Simulation summary

MACE-MPA-0 (machine-learned potential) predicts that Ba₂NbZrO₆ (barium niobium zirconium oxide) in P4/mmm has a bulk modulus of 151 GPa. Stillinger-Weber (force field) gives CdHgZn₂S₄ (cadmium mercury zinc sulfide) in Cm a bulk modulus of 83 GPa. r²SCAN gives antifluorite magnesium stannide in Fm-3m a bulk modulus of 47 GPa. When it is measured, the bulk modulus is 41 GPa. LDA predicts that CdMgSSe in R3m has a bulk modulus of 59 GPa. EAM (force field) predicts that B2 TaMo has a bulk modulus of 218 GPa. PBEsol gives CdZnS2 in P3m1 a bulk modulus of 68 GPa. PET-OMat-S (machine-learned potential) gives Ti₃Hf₃Al₂C₄ (titanium hafnium aluminum carbide) in P-3m1 a bulk modulus of 154 GPa. MACE-MPA-0+D3(BJ) (machine-learned potential) gives Sn₂HfSiO₈ in C2 a bulk modulus of 13 GPa.